A surface Zn atom (bonded to 4 O; 1.3 Å below the adsorbate-free surface's top heavy atom; one of 2 alike) beside the adsorbed product of the step O-ZnEt* + N2O → O-Zn(OEt)* + N2 (earlier: ZnEt2 binds at O-H and loses Et as C2H6) on hydroxylated wurtzite ZnO(0001), with 5.6 bridging OH per nm² (coverage 0.92 per nm²) was studied in r2SCAN ΔSCF on r2SCAN+rVV10 geometries (remark: its lab check passed, but had no case like this; the slab has an unscreened polarization field; the product may have lower forms), where its relaxation contribution to the Zn 2p3/2 chemical shift with respect to the substrate peak equals 0.12 eV.